- (0001)-oriented wurtzite-phase ZnO, surface-hydroxylated to 5.6 bridging OH groups/nm², surface Zn atom (bonded to 3 O, and to O of the adsorbate; 1.3 Å below the adsorbate-free surface's top heavy atom) beside intact adsorbed hexafluoroacetylacetone (enol), at a coverage of 0.92/nm²: HSE06 ΔSCF on r2SCAN+rVV10 geometries (remark: its lab check passed, but had no case like this; the slab has an unscreened polarization field; the slab's own field lowers the top's lines by roughly 0.2 eV against the substrate's; its calibration, in a metal, may not carry over; a bond of the surface opens) Zn 2p3/2 BE (vs. E_vac of the adsorbate-free surface, one-point calibration to experiment) 1024.09 eV